Simulation summary

Calculations on BaAu$_{3}$Ga$_{4}$ (P4/mmm) with r2SCAN meta-GGA yield a net magnetic moment of 0.00 μB per atom. With r2SCAN+rVV10, we obtain for MgBeSe2 (I-42d) a net magnetic moment of 0.00 μB per atom. With r2SCAN+rVV10, we obtain for Mg2Cd3TeS4 (I-4m2) a net magnetic moment of 0.00 μB per atom. Calculations on PaVO$_{5}$ (C2/c) with r2SCAN+rVV10 yield a net magnetic moment of 0.00 μB per atom. Calculations on Ge$_{3}$Te$_{4}$ (R$\bar{3}$m) with optB86b-vdW yield a net magnetic moment of 0.00 μB per atom. With HSE06 hybrid DFT, we obtain for Ba3Lu4O9 (R3) a net magnetic moment of 0.00 μB per atom. Calculations on Ag$_{2}$AsSe$_{3}$ (P2$_{1}$/c) with r2SCAN+rVV10 yield a net magnetic moment of 0.00 μB per atom. With r2SCAN meta-GGA, we obtain for Hf$_{5}$N$_{2}$ (R$\bar{3}$m) a net magnetic moment of 0.00 μB per atom. Calculations on Li$_{2}$SnTeO$_{6}$ (Pnn2) with HSEsol yield a net magnetic moment of 0.00 μB per atom. Calculations on TlWSbO6 (Ima2) with r2SCAN meta-GGA yield a net magnetic moment of 0.00 μB per atom. Calculations on alpha-NaSbS$_{2}$ with r2SCAN+rVV10 yield a net magnetic moment of 0.00 μB per atom. Calculations on TaRh4Ga3 (I4/mmm) with r2SCAN meta-GGA yield a net magnetic moment of 0.00 μB per atom. With r2SCAN+rVV10, we obtain for ZnCN$_{2}$ (R$\bar{3}$m) a net magnetic moment of 0.00 μB per atom. With r2SCAN meta-GGA, we obtain for Heusler Fe$_{2}$TiGa a net magnetic moment of 0.92 μB per atom. Calculations on CaSi$_{2}$O$_{5}$ (Pbam) with r2SCAN meta-GGA yield a net magnetic moment of 0.00 μB per atom. With r2SCAN meta-GGA, we obtain for Ba$_{5}$Ir$_{6}$O$_{18}$ (Im$\bar{3}$) a net magnetic moment of 0.00 μB per atom.